Calculated properties

Q: What does ωB97M-V//PBE0-D3(BJ) give for the gas-phase reaction Rh(iPr-amd)(chd) + H2 → RhH(chd) + HiPr-amd (chd: 1,3-cyclohexadiene, iPr-amd: N,N'-diisopropylacetamidinato) (remark: not checked against measurements; unsure, as CCSD(T) disagrees)?
A: The ΔrH(298 K) is 142.6 kJ mol⁻¹, the ΔGr at 298 K and 1 bar is 118 kJ mol⁻¹, the ΔGr at 500 K and 1 bar is 99 kJ mol⁻¹ and the ΔGr at 700 K and 1 bar is 81 kJ mol⁻¹.

Q: What does ωB97X-D3(BJ) give for the transition state of the gas-phase reaction Si(CH3)3(NHSi(CH3)3) + SiH(OSiH3)3 → SiH(CH3)3 + Si(CH3)3(NHSi(OSiH3)3) (singlet path; second reactant: a molecular model of a hydride; surface modeled: silica)?
A: The imag. freq. (abs. value) is 198 cm^-1, the additional inter-reactant Si–Si bond distance is 2.89 Å, the Mayer bond order for the extra Si-Si bond linking the two reactants is 0.14 and the net charge of the first reactant fragment from Hirshfeld population analysis is 0.13 e.